Calculated properties

LAK on r²SCAN geometries gives an O atom (bonded to 1 In, 1 Ga and 1 Zn; 3.48 Å from the defect) at interstitial H (charge -1; as H on metal; nearest metals In at 1.9 Å, Ga at 2.0 Å, Zn at 2.6 Å, Ga at 3.1 Å and Zn at 3.4 Å) in glassy InGaZnO4 (remark: such values missed their lab check; a learned potential made the glass; usually not the lowest form at this charge; the sign means little, as η is near 1) a ¹⁷O quadrupolar coupling constant C_Q of 3.10 MHz.

HSE06-D3(BJ)//r²SCAN+rVV10 gives the reaction O-H* + AlMe3 → O-AlMe2* + CH4 (AlMe3 = trimethylaluminium) on methylated a-SiO2 slab modeling SiOCH, bearing 2.8 Si-CH3 groups and 1.4 OH groups per nm² (supercell area of 1.45 nm²) (remark: r2SCAN+rVV10 missed its lab check on barriers; one patch of a glass that a learned potential made; the slab may have a lower form) an activation barrier from the adsorbed state of 0.39 eV and a ΔE‡ relative to the separated reactants of -0.64 eV.